First-principles data

When a film with its surfaces parallel to the (001) planes of ZnSr2Ba2 (about 13 Å thick (on the ordered crystal's own axes)) is calculated with HSE06, the work function is 2.59 eV.